Calculated properties

the gas-phase dissociation Zn(allyl)Cl → Zn(allyl) + Cl | ωB97M-V//ωB97X-D3(BJ) (remark: not checked against measurements) | bond dissociation energy (BDE) at 0 K: 4.58 eV
loss of PH3 from Ru(CO)4(PH3) to give Ru(CO)4 in the gas phase | B2GP-PLYP-D3(BJ)//ωB97X-D3(BJ) (remark: not checked against measurements) | bond dissociation energy (BDE) at 0 K: 1.40 eV
gas-phase dissociation Sb(SiMe3)2 → Sb(SiMe3) + SiMe3 | PBE0-D3(BJ)//ωB97X-D3(BJ) (remark: not checked against measurements) | bond dissociation energy (BDE) at 0 K: 2.52 eV
the gas-phase dissociation InH(NMe2)2 → InH(NMe2) + NMe2 | r²SCAN-D4//ωB97X-D3(BJ) (remark: not checked against measurements) | bond dissociation energy (BDE) at 0 K: 2.18 eV
splitting of a free SbH2Cl molecule into neutral SbH2 and Cl fragments | PBE0-D3(BJ)//ωB97X-D3(BJ) (remark: not checked against measurements) | bond dissociation energy (BDE) at 0 K: 3.21 eV
gas-phase dissociation SiH(vinyl) → Si(vinyl) + H | ωB97M-V//ωB97X-D3(BJ) (remark: not checked against measurements) | bond dissociation energy (BDE) at 0 K: 3.24 eV
the gas-phase dissociation AlMe(SiH3) → AlMe + SiH3 | PBE0-D3(BJ)//ωB97X-D3(BJ) (remark: not checked against measurements) | bond dissociation energy (BDE) at 0 K: 1.59 eV
the gas-phase dissociation Ru(MeCp)(NH2) → Ru(MeCp) + NH2 | ωB97M-V//ωB97X-D3(BJ) (remark: not checked against measurements) | bond dissociation energy (BDE) at 0 K: 3.94 eV